First-principles data

cubic Sc2O3, point defect C_i by HSE06 (remark: a lower state may be missing; the host's gap may be too narrow; this method missed its lab check) → (−1/−2) CTL above the VBM 4.46 eV, (−1/−2) CTL below the CBM 1.25 eV
Al7BN8 (Cm), point defect W_B, an ordered alloy by DD-RSH-CAM (remark: spin-orbit coupling matters here, and is left out; less sure for a partly filled d or f shell) → acceptor ionization energy (0/−1) 4.61 eV, (0/−1) CTL below the CBM 1.28 eV
2H-AlN, Li_Al–Hf_Al, in its lowest form at each charge by HSE06 (remark: not checked against measurements) → (+1/0) CTL above the VBM 0.70 eV, pressure coefficient of ε(+1/0) − EV -4 meV/GPa, rate of change with pressure of EC − ET for the (+1/0) level 48 meV/GPa
Ca on W's site in free-standing monolayer 2H-WSe2 by r²SCAN+rVV10 (remark: such values missed their lab check) → (−1/−2) CTL above the VBM 1.73 eV, (−1/−2) CTL below the CBM -0.03 eV, (-1/-2) transition level referenced to vacuum -3.62 eV
4H-SiC, F_i–V_Si, in its lowest form at each charge by HSE06 (remark: the spin is unsure; its two charges lie on unlike sites or axes; not checked against measurements) → (−1/−2) CTL above the VBM 2.58 eV, pressure coefficient of ε(-1/-2) − EV 11 meV/GPa, rate of change with pressure of EC − ET for the (-1/-2) level -9 meV/GPa
β-Ga2O3, point defect Na_Ga, on the Ga site with 6 O neighbours at a mean 2.00 Å, net spin 2 μB at charge +2 and 1 μB at charge +1 by r²SCAN (remark: one charge would lose its carrier to a band; this method missed its lab check) → (+2/+1) CTL above the VBM -0.13 eV, (+2/+1) CTL below the CBM 3.15 eV
Ag atom dissolved interstitially in amorphous Ta2O5, mean over cells' lowest sites by HSE06 on r²SCAN geometries (remark: not checked against measurements; a learned potential made the glass; charge or spin leaves the guest in some cells; a charge between them is left out, as it didn't stay on the guest) → (+1/−1) CTL above the VBM 4.35 eV
AlGa3P4 (P-43m), point defect Ag_i, an ordered alloy by r²SCAN with HSE06 band edges (remark: a lower state may be missing; less sure for a partly filled d or f shell) → (+1/−1) CTL above the VBM 1.88 eV, (+1/−1) CTL below the CBM 0.41 eV
I substituting for Se in free-standing monolayer InSe by r²SCAN+rVV10 (remark: such values missed their lab check) → (+1/−1) CTL above the VBM 1.71 eV, (+1/−1) CTL below the CBM 0.37 eV, (+1/-1) transition level referenced to vacuum -4.56 eV
rhombohedral YOF, point defect Au_i by DD-RSH-CAM (remark: a lower state may be missing; spin-orbit coupling matters here, and is left out; less sure for a partly filled d or f shell; the host's gap may be too wide; this method missed its lab check) → (+3/+1) CTL above the VBM 2.53 eV, (+3/+1) CTL below the CBM 6.00 eV
luzonite AlGa3As4, point defect Bi_Ga, an ordered alloy by DD-RSH-CAM (remark: spin-orbit coupling matters here, and is left out) → (+2/+1) CTL above the VBM 0.46 eV, (+2/+1) CTL below the CBM 1.43 eV, (+1/0) CTL above the VBM 0.92 eV, donor ionization energy (+1/0) 0.97 eV
α-Al2O3 (R-3c), C on O's site next to interstitial Cu, in its lowest form at each charge by HSE06 (remark: not checked against measurements) → acceptor ionization energy (0/−1) 5.01 eV, pressure coefficient of ε(0/-1) − EV 15 meV/GPa, rate of change with pressure of EC − ET for the (0/-1) level 36 meV/GPa
substitutional Te on the P site in freestanding single-layer black phosphorus by rev-vdW-DF2 (remark: depends on the cell's size; such values missed their lab check) → acceptor ionization energy (0/−1) 0.91 eV, (0/−1) CTL below the CBM -0.13 eV, (0/-1) transition level referenced to vacuum -4.24 eV
tetragonal TiPbO3, point defect Ir_Ti by G0W0@r²SCAN + r²SCAN relaxation energies (remark: spin-orbit coupling matters here, and is left out; less sure for a partly filled d or f shell; the host's gap is unsure; a doubtful quasiparticle; not converged with the cell's size; not checked against measurements) → acceptor ionization energy (0/−1) 1.56 eV
ZrPbO3 (Pbam), point defect As_O, on the 4e site with 2 Zr + 2 Pb neighbours at a mean 2.33 Å by G0W0@r²SCAN + r²SCAN relaxation energies (remark: an unsure finite-size correction; the host's gap is unsure; not converged with the cell's size; not checked against measurements) → (+7/+5) CTL above the VBM 1.27 eV
Mg3CdTe4 (P-43m), B on Te's site, an ordered alloy by HSE06 (remark: spin-orbit coupling matters here, and is left out; a charge may not be stable; the host's gap may be too narrow) → (+4/+3) CTL above the VBM 0.07 eV, (+4/+3) CTL below the CBM 2.69 eV